First-principles data

At the LAK on r²SCAN geometries level, a Zn atom (bonded to 5 O; 2.57 Å from the defect) at interstitial H (charge -1; as a hydroxyl; nearest metals Zn at 2.4 Å, Zn at 2.6 Å, In at 2.8 Å, Zn at 3.2 Å and In at 3.3 Å) in amorphous InGaZnO4 of low density (5.53 g/cm³) (remark: such values missed their lab check; a learned potential made the glass; metals trap two of the electrons, and in HSE06 such forms are almost never as stable as charge +1) shows a quadrupole coupling C_Q of ⁶⁷Zn of 17.0 MHz.

At the HSE06 on r²SCAN geometries level, a Zn atom (bonded to 4 O; to 5 O without the defect; 2.56 Å from the defect) at an O vacancy holding one H (charge -1; as H on metal; the missing O was bonded to 1 Ga and 3 Zn; nearest metals Ga at 1.7 Å, Zn at 2.0 Å, Zn at 2.5 Å, Zn at 2.6 Å and Zn at 3.3 Å) in amorphous mixed oxide of indium, gallium and zinc in the atomic proportions 1:1:4 (remark: such values missed their lab check; a learned potential made the glass; it may ionize in a larger cell; metals trap two of the electrons, and in HSE06 such forms are almost never as stable as charge +1; includes a lasting rearrangement of the glass) shows a quadrupole coupling C_Q of ⁶⁷Zn of 27.9 MHz.

At the DFT (r2SCAN) level, a Zn atom (bonded to 4 O; 3.43 Å from the defect) at interstitial H (charge -1; as a hydroxyl; nearest metals Zn at 2.5 Å, Zn at 2.5 Å, Zn at 2.6 Å, Zn at 2.6 Å and In at 2.7 Å) in amorphous In-Zn-O with In:Zn = 1:2 (remark: such values missed their lab check; a learned potential made the glass; it may ionize in a larger cell; metals trap two of the electrons, and in HSE06 such forms are almost never as stable as charge +1) shows a quadrupole coupling C_Q of ⁶⁷Zn of 31.2 MHz and a field-gradient asymmetry η of 0.39.

At the LAK on r²SCAN geometries level, a Zn atom (bonded to 4 O at 1.91 to 1.97 Å) in amorphous In-Zn-O with In:Zn = 1:1 (defect-free, quenched sample 4) (remark: such values missed their lab check; a learned potential made the glass) shows a quadrupole coupling C_Q of ⁶⁷Zn of 24.2 MHz.